Computed values

- Co3Ga4 [P4/mmm]: r2SCAN lead of the best altermagnetic order over the best other -27.8 meV per magnetic atom
- MoCu₂O₅ [C2/m]: r2SCAN+U lead of the best altermagnetic order over the best other -5.6 meV per magnetic atom
- MnCd₂O₄ [Pbam]: r2SCAN+U lead of the best altermagnetic order over the best other 0.0 meV per magnetic atom
- spinel Cu2GeO4 [I41/amd]: r2SCAN+U lead of the best altermagnetic order over the best other -9.7 meV per magnetic atom
- Cu2SiO4 [I41/amd]: r2SCAN+U lead of the best altermagnetic order over the best other -9.0 meV per magnetic atom
- Gd2Si2O7 [Pnma]: r2SCAN lead of the best altermagnetic order over the best other -0.2 meV per magnetic atom
- Li₂Ni₂S₃O₁₂ [Pbcn]: r2SCAN+U lead of the best altermagnetic order over the best other 0.4 meV per magnetic atom, mean altermagnetic splitting 0.006 eV, largest altermagnetic splitting 0.05 eV
- CuFeO₅As [Pnma]: r2SCAN lead of the best altermagnetic order over the best other -31.8 meV per magnetic atom
- Fe₁₁O₁₆ [P6₃mc]: r2SCAN+U lead of the best altermagnetic order over the best other -78.9 meV per magnetic atom
- TiLuO₃ [Cc]: r2SCAN+U lead of the best altermagnetic order over the best other 0.0 meV per magnetic atom
- Ga₄CuCo₂ [P4/mmm]: r2SCAN lead of the best altermagnetic order over the best other -25.5 meV per magnetic atom
- WNiO₄ [I4₁md]: r2SCAN+U lead of the best altermagnetic order over the best other -4.8 meV per magnetic atom
- RuGd₃O₇ [Cmc2₁]: r2SCAN lead of the best altermagnetic order over the best other -1.4 meV per magnetic atom
- FeMnBi₂O₆ [P1]: r2SCAN lead of the best altermagnetic order over the best other -39.1 meV per magnetic atom
- Fe₂GeAs [P6̄m2]: r2SCAN lead of the best altermagnetic order over the best other -190.1 meV per magnetic atom
- V5MoO12 [I41md]: r2SCAN+U lead of the best altermagnetic order over the best other -34.6 meV per magnetic atom
- NiF₃ [C2/c]: r2SCAN+U lead of the best altermagnetic order over the best other -434.4 meV per magnetic atom
- V₂Sr₂O₅ [Ama2]: r2SCAN+U lead of the best altermagnetic order over the best other 0.0 meV per magnetic atom
- V₂Cu₅O₁₀ [P2₁/c]: r2SCAN+U lead of the best altermagnetic order over the best other -1.3 meV per magnetic atom